Ti2AlN MAX phase(0001) slab, slab: large / RPBE / ΔE_H (RPBE) -1.245 eV